DFT results

With r2SCAN meta-GGA, we obtain for Ti2VPt in Ama2 a volume of 15 Å³ per atom.

With r2SCAN meta-GGA, we obtain for a neutral vacancy on the barium sublattice (V_Ba) in Au1 Ba6 Pt2 in P-31m (27-atom cell) a mean outward shift of the defect site's first shell of neighbours of 0.077 Å and a largest shift of a host atom of 0.165 Å.

Calculations on a (010) slab of Au1 K1 Se1 in Cmcm (4.1 Å film) with HSEsol yield an ionization potential of 4.3 eV.

With r2SCAN+SOC, we obtain for a (110) slab of Al1 Au1 Ti1 in F-43m (6.4 Å film) a calculated band gap of 0.0 eV.

Calculations on an indium substitutional on gold (In_Au) in Au1 Cu1 Sn1 in I4/mmm (1 in 10) with TM yield a density of states within about 0.4 eV of the Fermi level of 0.318 states/eV per atom.

Calculations on a neutral arsenic antisite on the indium site (As_In) (site 3 of 4) in Al3 As1 In4 Sb6 in P1 (28-atom cell) with HSE06 hybrid DFT yield a calculated widest gap near the Fermi level of 0.592 eV and a calculated gap between filled and empty levels of 0.592 eV.

Calculations on a neutral vacancy on the bromine sublattice (V_Br) (next to 1 Cu) in Br6 Cu1 Zr1 in C2 (32-atom cell, from the pure elements) with rVV10 yield a defect formation energy of 1.1 eV.

With r2SCAN+rVV10, we obtain for a neutral nickel antisite on the iron site (Ni_Fe) in Fe2 Ir9 Ni1 in P4/mmm (48-atom cell, from the pure elements) (remark: doubtful: the cells may be in different spin or electronic states, so their differences needn't come from the stated change) a defect formation energy of -4.3 eV.

With HISS, we obtain for Ni substituting for Pt in Nb6PtAg in Pm-3 (1 in 4) a density of states within about 0.4 eV of the Fermi level of 0.819 states/eV per atom.

Calculations on Ag1 In1 Pd2 Sc4 in R-3m with DFT (PBEsol) yield a bulk modulus of 102 GPa.

With HSE06 hybrid DFT, we obtain for a neutral Ta vacancy (next to 8 Ru, 4 Ta and 2 Ti) in TiTaRu2 in Cmmm (24-atom cell, from the pure elements) (remark: doubtful: it includes the strain energy of another functional's geometry) a defect formation energy of 1.1 eV.

Calculations on a neutral Pd vacancy (site 1 of 2) in CaYPd6 in P-6m2 (24-atom cell, from the pure elements) with HSE06 hybrid DFT (remark: doubtful: it includes the strain energy of another functional's geometry) yield a defect formation energy of 1.3 eV.